cadmium manganese zinc telluride CdMn2ZnTe4 (#8)
functional: PBEsol
largest local magnetic moment (spin contribution): 4.259 Bohr magnetons

titanium niobium carbide TiNbC2 (#166)
functional: r2SCAN
DOS near EF (about ±0.2 eV): 0.289 states/eV per atom